DFT results

clean Ru(0001) surface, surface Ru atom (bonded to H and 9 Ru, and to C of the adsorbate; level with the adsorbate-free surface's top heavy atom) beside intact adsorbed butanal, 0.99 nm⁻² coverage by RPBE ΔSCF on r2SCAN+rVV10 geometries (remark: its lab check passed, but had no case like this) -> Ru 3d5/2 XPS peak position on a Fermi-referenced binding-energy scale calibrated with one measured line 279.78 eV, ruthenium 3d5/2 core-electron binding energy shift (ΔCEBE) from the same level in the substrate -0.21 eV
Ge(100)-(2×1) surface made up of H–Ge–Ge–OH dimers with all OH groups on one side of the row, band of the C-C stretch of CH3 bonded to C (mixed with the N-C stretch of CH3 bonded to N; the higher in wavenumber of 2 such; one mode per cell) at the reacting site after the step O-H* + Hf(NEtMe)4 → O-Hf(NEtMe)3* + HNEtMe, 1.3 nm² supercell by r2SCAN+rVV10 (remark: the product may have lower forms) -> band position (harmonic approximation) 1044 cm-1
amorphous gallium zinc oxide with an atomic Ga:Zn ratio of 1:2, Zn atom (neighbours O at 1.90, 1.94 and 1.96 Å; nearest metal Ga at 2.97 Å; 3.85 Å from the defect) at an O vacancy (charge +1; the missing O was bonded to 1 Ga and 3 Zn; nearest metals Ga at 2.0 Å, Zn at 2.1 Å, Zn at 2.3 Å, Zn at 2.4 Å and Zn at 3.5 Å) by HSE06 on r2SCAN geometries (remark: not checked against measurements; a learned potential made the glass; the isotropic part lacks core polarization; this form is never the stable one in HSE06) -> isotropic value of the ⁶⁷Zn hyperfine A tensor 17.1 MHz, principal value of A(⁶⁷Zn) with the smallest magnitude 16.5 MHz, ⁶⁷Zn hyperfine tensor eigenvalue of second-largest magnitude 16.8 MHz, principal ⁶⁷Zn HFCC (largest in magnitude) 18.0 MHz
Al (Fm-3m, cubic), Ta-O pair (Ta on Al's site and interstitial O), 3.49 Å pair in a 108-site cell, 2 host atoms common to both first shells, O–Al coordination number 4 by RPBE on rescaled r2SCAN geometries (remark: not checked against measurements; takes r2SCAN's k-mesh correction, which is too large for this functional; the interaction reaches far, so further shells and periodic images may matter; may not be converged with the k-mesh) -> binding energy of the complex (positive if association is favoured) -0.017 eV
interstitial H near the Si0.75Ge0.25/Si(001) heterointerface, Si0.75Ge0.25 coherent with the Si substrate, 8.3 Å into the Si0.75Ge0.25 from interface 1, 2 Si neighbours at charge +1, 1 Si at charge -1 by HSE06 (remark: one site in one model) -> net spin magnetic moment in charge state -1 0.00 Bohr magnetons, shortest bond length of the H atom, to Si, charge state -1 1.677 Å, IAO charge of the H atom, charge state -1 -0.23 e
gas-phase dissociative electron attachment e⁻ + BCl(NMe2)2 → BCl(NMe2)⁻ + NMe2 by PBE0-D3(BJ)//ωB97X-D3(BJ) (remark: not checked against measurements) -> thermodynamic threshold (T = 0 K) 4.17 eV
gaseous IrFCl2, name: dichlorofluoroiridium by ωB97X-D3(BJ) -> least positive Hirshfeld spin population of any chlorine atom 0.12, maximum Hirshfeld spin population on a single Cl atom 0.26
O vacancy holding one H in amorphous In-Zn oxide (In:Zn = 1:1), site mean by r2SCAN (remark: a learned potential made the glass; not checked against measurements) -> energy change per H on filling the vacancy from H2 gas (negative if energy is released), charge state 0 when empty and +1 when filled, EF = EC -0.80 eV, energy change per H on filling the vacancy from H2 gas (negative if energy is released), charge state +2 when empty and +1 when filled, EF = EC -0.15 eV
splitting of Co(CO)3(NO)* into Co(CO)3* and NO* on the silicon-terminated (111) face of CoSi2 already carrying 2.7 adsorbed oxygen atoms per square nanometer, 1.12 nm² surface supercell by r2SCAN+rVV10//rev-vdW-DF2 (remark: the same calculation in rev-vdW-DF2 missed its lab check on clean surfaces' barriers; the surface itself rearranges; the clean surface's value is doubtful; DFT didn't follow the whole path) -> transition-state energy relative to that on the clean surface, both referenced to the gas phase 0.10 eV
gas-phase dissociative electron attachment e⁻ + Ti(SiMe3)Cl3 → TiCl3 + SiMe3⁻ by ωB97M-V//ωB97X-D3(BJ) (remark: not checked against measurements) -> thermodynamic threshold (T = 0 K) 0.97 eV
GaN(0001) surface with hydrogen adatoms, reaction H* + H* → H2(g) (recombinative desorption) at two neighbouring top atoms (Ga-H and Ga-H), three out of four top-layer atoms carry H, 1.05 nm² simulation cell by transition-state theory on rev-vdW-DF2//r2SCAN+rVV10 (remark: r2SCAN+rVV10 missed its lab check on barriers) -> log10(k/s⁻¹) at 700 °C 2.1, log10(k/s⁻¹) at 900 °C 4.2, log10(k/s⁻¹) at 1100 °C 5.8
cation–anion codoped Pca2₁ Hf0.5Zr0.5O2 (Al on 3.12% of cation sites, F on 1.56% of anion sites), cell and ions relaxed to zero stress, single Zr16Hf15AlO63F SQS cell, single-domain state, 1 along the long axis, 3 along P measured from the fluorite phase by r2SCAN+rVV10 (remark: not checked against measurements) -> elastic modulus C11 368 GPa, elastic modulus C22 396 GPa, elastic modulus C33 389 GPa, elastic modulus C23 130 GPa, elastic modulus C13 107 GPa, elastic modulus C12 141 GPa
Si2H6 adsorbed on Si-terminated ZrSi2(021) (axes c < a < b) by rev-vdW-DF2 (remark: a pose with a barely broken bond is lower; some starts fell apart, so it may be short-lived) -> adsorption zero-point energy difference, adsorbed minus free state 0.01 eV, net charge of the adsorbed species by Bader analysis -0.15 e, work function change upon adsorption at one adsorbate per 0.92 nm² -0.36 eV, highest harmonic vibrational frequency of the adsorbate 2143 cm-1
InGaZnO4 (amorphous, low density, 5.24 g/cm³), O atom (neighbours Ga at 1.96 Å (which has 3 O), In at 2.15 Å (5 O), In at 2.29 Å (6 O), In at 2.33 Å (6 O); 3.37 Å from the defect) at an O vacancy holding one H (charge 0; as H on metal; the missing O was bonded to 2 Ga and 1 Zn; nearest metals Ga at 1.8 Å, Ga at 2.0 Å, Zn at 2.3 Å, In at 3.4 Å and In at 3.9 Å) by r2SCAN (remark: a learned potential made the glass; it may ionize in a larger cell; this form is never the stable one in HSE06) -> s-orbital spin population in the atom's PAW sphere 0.009 electrons, p-orbital spin population in the atom's PAW sphere 0.059 electrons
the reaction CNH2* → NH2* + C* on N/Ti-terminated TiN(100) by optB88-vdW//rev-vdW-DF2 (remark: not checked against measurements) -> energy change of the surface reaction, each species adsorbed on its own -0.01 eV
amorphous In-Ga-Zn oxide (In:Ga:Zn = 1:2:1), O atom (neighbours Ga at 1.80 Å (which has 3 O), Ga at 1.80 Å (4 O); 2.93 Å from the defect) at an O vacancy (charge +1; the missing O was bonded to 3 Ga; nearest metals Ga at 1.8 Å, Ga at 1.8 Å, Ga at 2.4 Å, Ga at 3.3 Å and Zn at 3.4 Å) by HSE06 on r2SCAN geometries (remark: not checked against measurements; a learned potential made the glass; this form is never the stable one in HSE06) -> isotropic component of the ¹⁷O hyperfine tensor -45.6 MHz, ¹⁷O hyperfine principal value (smallest in magnitude) -26.0 MHz, ¹⁷O hyperfine principal value (intermediate in magnitude) -26.8 MHz, principal value of A(¹⁷O) with the largest magnitude -84.1 MHz
reaction CH* → C* + H* on Si-terminated tetragonal WSi2(112) by r2SCAN+rVV10//rev-vdW-DF2 (remark: not checked against measurements; the surface itself rearranges) -> energy change of the surface reaction, each species adsorbed on its own 0.87 eV
the gas-phase reaction Hf(MeCp)Et3 → Hf(MeCp)HEt2 + C2H4 by PBE0-D3(BJ) (remark: not checked against measurements) -> reaction enthalpy at 298 K 129.4 kJ mol⁻¹, entropy change of the reaction at 298 K and 1 bar 143 J/(mol K)
solution-phase Si-Si bond oxidation of Si(OH)F2-SiH3 (Si cluster model, oxidizer: H2O2, solvent: water), multistep oxidation in 1 M etchant with 3 extra explicit solvent waters by ωB97M-V/SMD//B3LYP-D4 (remark: this method missed its lab check) -> Eel(reactant complex) − Eel(separated reactants) -36.9 kJ mol⁻¹, electronic energy of the first transition structure (Si–O formation accompanied by H transfer) measured from the reactants at infinite separation -14.4 kJ mol⁻¹, relative electronic energy of the adduct intermediate (separated reactants set to zero) -19.4 kJ mol⁻¹, electronic energy of the second transition state relative to the separated reactants (Si-O forms, Si-Si breaks, O-O breaks and H transfer) 11.6 kJ/mol, E_elec(PC) rel. to isolated reactants -582.4 kJ mol⁻¹
the aqueous cleavage of the Ge-O bond of Ge(GeH3)3-OGeH3 (a cluster model of germanium's native oxide) by water, 3 further explicit waters, in pure water, direct path with no adduct by r2SCAN-D4/SMD//B3LYP-D4 (remark: this method missed its lab check; the change with temperature is unreliable) -> log10 of the Eyring rate constant per bond (s⁻¹) in pure water at 80 °C -2.3, log10 of the Eyring rate constant per bond (s⁻¹) in pure water at 160 °C -1.1
Ga vacancy near the interface of Al2O3 on GaN(0001), 1.6 Å into the GaN from interface 2 (N-face (000-1) GaN against Al2O3), site bonded to 4 N by r2SCAN (remark: one site in one model; one charge is only metastable; the defect moves or rebonds away from this site; not converged with the cell's size; the same calculation in HSE06 missed its lab check) -> ε(+4/+3) − E_VBM, GaN -0.15 eV
amorphous multicomponent oxide with In, Ga and Zn cations in a mole ratio of 3:1:2, O atom (bonded to 3 In and 1 Zn; 3.06 Å from the defect) at an O vacancy holding two H (charge 0; as two H on metals; the missing O was bonded to 2 In, 1 Ga and 1 Zn; nearest metals In at 2.1 Å, In at 2.1 Å, Ga at 2.3 Å, Zn at 2.8 Å and Ga at 3.3 Å) by HSE06 on r2SCAN geometries (remark: such values missed their lab check; a learned potential made the glass; includes a lasting rearrangement of the glass) -> ¹⁷O QCC (C_Q) 2.74 MHz
c-BN, Ru atom occupying a B lattice site by HSE06 -> closest ruthenium–nitrogen distance, charge state -2 1.91 Å, off-centre displacement of the Ru atom at charge -2 0.01 Å
amorphous Si3N4 with 4.3×10¹⁴ cm⁻² NH2 and 4.3×10¹⁴ cm⁻² NH, reaction [CH3O3S]* + HfCp(NMe2)3 → NMe2* + [CH3O3S]Hf(C5H5)(NMe2)2 (HfCp(NMe2)3 = (cyclopentadienyl)tris(dimethylamido)hafnium) at a full inhibitor layer of methanesulfonic acid (bound by MeSO3H + NH2* → CH3SO3* + NH3; 3.4 per nm²), less one molecule per cell,, 1.16 nm² surface unit cell by HSE06-D3(BJ)//r2SCAN+rVV10 (remark: not checked against measurements; a higher saddle may lie on the way; an unconfirmed saddle; its edge-sharing tetrahedra may be unusually reactive; one patch of a glass that a learned potential made; the slab has a lower form) -> ETS relative to the separated reactants 2.27 eV, ETS − EIS, with the adsorbed state as initial state (IS) 3.36 eV